* ZrNbMn4 in F-43m, Ti substituting for Nb, 1 in 4: GGA-PBEsol lattice parameter a 6.826 Å, average bond length at the dopant site (16 nearest neighbors) 2.851 Å, per-atom volume change ΔV/V<sub>0</sub> -0.463 %
* AlCuSSe in Cc: r²SCAN hole conductivity effective mass (directional harmonic mean) 0.604 mₑ
* La<sub>4</sub>SbN<sub>2</sub> in Cmcm: SevenNet-l3i5 (machine-learned potential) formation energy per atom -1.15 eV per atom
* Ru3Ga2Al in Cmmm, (100) surface, 8.4 Å film: PET-OMAD-S (machine-learned potential) E<sub>surf</sub> 1.96 J m-2
* Nb<sub>2</sub>Ta<sub>4</sub>C<sub>3</sub> in P31m: r²SCAN mean density of states in a window of roughly ±0.4 eV centred on E<sub>F</sub> 0.277 states/eV per atom
* CoAuO<sub>2</sub> in R-3m: r²SCAN+rVV10 formation energy per atom -0.98 eV per atom
* TiWAl6 in C2/m: rev-vdW-DF2 mean density of states in a window of roughly ±0.4 eV centred on E<sub>F</sub> 0.287 states/eV per atom
* ZnCd<sub>2</sub>Te<sub>3</sub> in P1, arsenic replacing tellurium (site 6 of 6), sublattice concentration 1/12: N12 (remark: doubtful: it includes the strain energy of another functional's geometry) substitution energy E<sub>sub</sub> 1.41 eV
* Co<sub>2</sub>Fe<sub>2</sub>Ge (0001) surface in R-3m, 12.4 Å thick: PBEsol+DMFT largest long-lived d-shell local moment in the paramagnetic state 2.668 μ_B, largest instantaneous d-shell magnetic moment 2.809 μ_B
* CrTaGe in P-62m: GGA-PBEsol cell volume per atom 14.2 Å3/atom
* Ru2PtCuAl2 (010) surface in No. 65, 12.6 Å film: r²SCAN E<sub>surf</sub> 2.50 J m-2
* orthorhombic AlAgO<sub>2</sub>, phosphorus replacing oxygen (3-fold site), sublattice concentration 1/16: r²SCAN net μ<sub>spin</sub> per cell 1 μ_B, largest atomic spin magnetic moment 0.255 μ_B
* Cu<sub>7</sub>Ag<sub>3</sub> in Pmmm: PET-OMAD-S (machine-learned potential) Voigt–Reuss–Hill shear modulus 36.22 GPa, Hill Young's modulus E<sub>H</sub> 99.92 GPa, elastic stiffness constant C<sub>11</sub> 164.8 GPa, elastic stiffness constant C<sub>12</sub> 114.0 GPa, elastic stiffness constant C<sub>13</sub> 134.2 GPa, elastic stiffness constant C<sub>33</sub> 148.2 GPa
* V<sub>10</sub>Ge<sub>7</sub> in P-31m, aluminum replacing germanium (6-fold site), 14.3% Al doping: LDA (VWN) mean density of states in a window of roughly ±0.4 eV centred on E<sub>F</sub> 0.807 states/eV per atom
* WGeAs in C2/m, neutral Ge vacancy, 36-atom cell: r²SCAN avg. 1NN radial relaxation around the defect (+ outward, − inward) -0.006 Å, largest host-atom relaxation distance 0.077 Å
* Sc<sub>2</sub>SbBi in Pbcm: r²SCAN+SOC (remark: doubtful: it includes the strain energy of another functional's geometry) formation energy per atom -0.99 eV per atom